crystal & case & theory & remark & result \\
\hline
Si(100)-(2×1), with one H on each dimer atom & reaction Si-H* + AlCl3 → Si-AlCl2* + HCl (ligand exchange on a hydrogen-ended surface), 1.18 nm² cell & transition-state theory on r²SCAN+rVV10 & not checked against measurements; the products lie above the transition state & log10 of the rate constant of crossing the barrier in s⁻¹ (from the adsorbed state, 300 °C) 0.4; log10 of the rate constant of crossing the barrier in s⁻¹ (from the adsorbed state, 400 °C) 2.3 \\
OH-covered amorphous SiO$_2$ (4.1 nm⁻²) & etch step (*O)2SiF2 + HCl(g) + H2O(g) → (*O)SiClF2 + *OH + H2O(g) (HCl breaking the Si-O back bond, with H2O as the proton's relay; once the site has reacted with 1 HF), reactant-state bonds at one Si centre: r(Si–F) = 1.57/1.58 Å, r(Si–O) = 1.59/1.61 Å, cell area = 1.45 nm² & transition-state theory on HSE06-D3(BJ)//r²SCAN+rVV10 & r2SCAN+rVV10 missed its lab check on barriers; one patch of a glass that a learned potential made; one site of one small amorphous model; the products lie above the transition state; the surface is metastable, as it has a lower form & log10 of the rate constant of crossing the barrier in s⁻¹ (from the adsorbed state, 25 °C) -5.8; log10 of the rate constant of crossing the barrier in s⁻¹ (from the adsorbed state, 250 °C) 1.5; log10 of the rate constant of crossing the barrier in s⁻¹ (from the adsorbed state, 600 °C) 5.4 \\